Crystal  Symmetry  Case  Method  Remark  Result
bixbyite In2O3  Ia-3  Na on In's site, charge -2, on the In site with 6 O at 2.18 Å  r²SCAN  such values missed their lab check, which had only other elements  In 3d core-electron binding energy shift ΔCEBE referenced to defect-free bulk (initial-state model, mean of 6 atoms at a distance of 3.3 Å from the defect centre) -0.86 eV; In 3d core-electron binding energy shift ΔCEBE referenced to defect-free bulk (initial-state model, mean of 3 atoms at a distance of 3.8 Å from the defect centre) -0.68 eV
zinc-blende InP  F-43m  Ge on P's site, charge -1  r²SCAN  such values missed their lab check, which had only other elements; one k-point can split like atoms by about 0.3 eV  In 3d core-electron binding energy shift ΔCEBE referenced to defect-free bulk (initial-state model, mean of 4 atoms at a distance of 2.6 Å from the defect centre) -0.63 eV; P 2p core-electron binding energy shift ΔCEBE referenced to defect-free bulk (initial-state model, mean of 12 atoms at a distance of 4.2 Å from the defect centre) -0.28 eV
IGZO  P2/m  (Al_Zn–V_In) defect complex, row-ordered Ga/Zn, charge state -2, at the In site coordinated by 6 O (2.15–2.21 Å)  r²SCAN  such values missed their lab check, which had only other elements  initial-state In 3d BE shift vs. pristine bulk (one atom, 2.8 Å from defect center) -0.85 eV; In 3d core-electron binding energy shift ΔCEBE referenced to defect-free bulk (initial-state model, mean of 2 atoms at a distance of 3.6 Å from the defect centre) -0.84 eV; In 3d core-electron binding energy shift ΔCEBE referenced to defect-free bulk (initial-state model, mean of 2 atoms at a distance of 4.4 Å from the defect centre) -0.97 eV